formula  space group  functional  volume [Å³/atom]
LaTiNbO₆ (lanthanum titanium niobium oxide)  R3, #146  r2SCAN  13.2